r²SCAN+U predicts that K2LaTi2OsO9 in P-3m1 has a ΔHf of -2.7 eV per atom. DFT-r2SCAN predicts that cubic Na₄Sr₄Ti₃GeRu₄O₂₄ in P4̄3m has a ΔHf of -2.3 eV per atom. r²SCAN+U gives triclinic In₂CrO₃ in P1̄ a ΔHf of -1.7 eV per atom. DFT-r2SCAN predicts that orthorhombic RbCeHgO₃ in Pmmn has a ΔHf of -2.3 eV per atom. DFT-r2SCAN predicts that Cd5Mn2Fe8Ga6S28 in P1 has a ΔHf of -0.7 eV per atom. DFT-r2SCAN predicts that CrGe4 in P-3m1 has a ΔHf of 0.1 eV per atom. DFT-r2SCAN predicts that Ni2Pd11Sb2 in C2/m has a ΔHf of -0.2 eV per atom. DFT-r2SCAN gives orthorhombic ZnRu₂O₅ in Pmn2₁ a ΔHf of -1.3 eV per atom. r²SCAN+rVV10 predicts that tetragonal Pd₂Au₂MoTe₅ in P4/mmm has a ΔHf of 0.0 eV per atom. r²SCAN+U gives rhombohedral Fe₃GaO₆ in R32 a ΔHf of -1.8 eV per atom. r²SCAN+rVV10 gives orthorhombic IrTaNbO₇ in Pna2₁ a ΔHf of -2.3 eV per atom. DFT-r2SCAN predicts that Y3Rh2Sb3 in Cmcm has a ΔHf of -1.1 eV per atom. r²SCAN+rVV10 gives triclinic BiGeNbSe₆ in P1 a ΔHf of -0.5 eV per atom. DFT-r2SCAN predicts that orthorhombic Mn₂Co₄Ga in Immm has a ΔHf of -0.2 eV per atom. r²SCAN+rVV10 predicts that GaSi2Sb in P-42m has a ΔHf of 0.0 eV per atom. DFT-r2SCAN predicts that orthorhombic BaTaAg in Cmmm has a ΔHf of -0.1 eV per atom.